Formula & Symmetry & Case & Functional & Remark & Result \\
\hline
Cu$_{4}$RhSc & F$\bar{4}$3m, No. 216 & - & DFT (LDA) & - & atomic volume 12.6 Å3/atom \\
LaCuHfS4 & Imma & - & DFT (r2SCAN) & - & hole effective mass (harmonic mean over directions) 0.540 m_0 \\
Os$_{2}$SrO$_{6}$ & P$\bar{3}$1m, No. 162 & - & SevenNet-l3i5 (machine-learned potential) & - & lowest zone-center optical phonon frequency (negative if imaginary) 98.88 cm^-1 \\
PbRbI$_{3}$ & I4/mcm, No. 140 & - & DFT (r2SCAN) & - & m$_{e}$* 0.20 m_0 \\
SnLiSb & P3m1, No. 156 & - & r2SCAN+rVV10 & doubtful: two programs disagree under rev-vdW-DF2 & c-axis lattice parameter 5.262 angstrom \\
Sr2CaTe3 & P-3m1 & - & WC & - & hole effective mass (harmonic mean over directions) 0.331 m_0 \\
AgMgBaGe$_{2}$ & I$\bar{4}$m2, No. 119 & - & PET-OMAD-S (machine-learned potential) & - & atomic volume 22.9 Å3/atom \\
Ti2Ta2SeS & Imma & - & r2SCAN+D3(BJ) & - & calculated density 8.993 g/cm3; mean nearest-neighbour (NN) spacing 2.559 angstrom; unit cell dimension a 4.680 angstrom; cell length b 4.686 angstrom; c-axis lattice parameter 19.15 angstrom; average distance d$_{avg}$ from Se to the 5 nearest atoms 2.606 angstrom \\
Ta$_{6}$C$_{5}$ & C2/m, No. 12 & biaxially strained by +2% in the (001) plane & SevenNet-l3i5 (machine-learned potential) & without LO-TO splitting & top zone-centre optical mode 695 cm^-1 \\
PdTa & P4/nmm, No. 129 & - & MS-PBEl & - & formation energy -0.39 eV atom⁻¹ \\
Cs3RbCu2P2 & Pm & - & rev-vdW-DF2 & - & calculated smallest direct gap 0.918 eV \\
Nb$_{3}$HfSi$_{2}$C$_{6}$ & P3m1, No. 156 & - & WC & - & atomic volume 13.0 Å3/atom \\